Formula & System & Method & Remark & Result \\
\hline
amorphous Ga-Zn oxide (Ga:Zn = 1:1) & Zn atom (bonded to 4 O; 3.43 Å from the defect) at an O vacancy holding one H (charge +1; as H on metal; the missing O was bonded to 2 Ga and 1 Zn; nearest metals Ga at 1.8 Å, Ga at 1.9 Å, Zn at 2.6 Å, Zn at 2.9 Å and Ga at 3.3 Å) & r²SCAN & such values missed their lab check; a learned potential made the glass & QCC C_Q for Zn-67 -29.4 MHz; EFG asymmetry parameter η 0.86 \\
amorphous In-Zn mixed oxide with a molar In-to-Zn ratio of 1:5 & Zn atom (bonded to 4 O; 3.94 Å from the defect) at an O vacancy holding two H (charge +2; as one H on metal and a hydroxyl; the missing O was bonded to 2 In and 2 Zn; nearest metals Zn at 1.9 Å, Zn at 1.9 Å, In at 2.6 Å, In at 2.9 Å and Zn at 3.3 Å) & LAK on r2SCAN geometries & such values missed their lab check; a learned potential made the glass & QCC C_Q for Zn-67 23.8 MHz \\